{"compound": "VMo2O6", "space_group": "P42/mnm, tetragonal", "method": "r²SCAN+rVV10", "shear modulus [GPa]": 123, "Young's modulus E [GPa]": 320}
{"compound": "Ti8NiZn3", "space_group": "P4/mmm, tetragonal", "method": "DFT (r2SCAN)", "shear modulus [GPa]": 58, "Young's modulus E [GPa]": 150}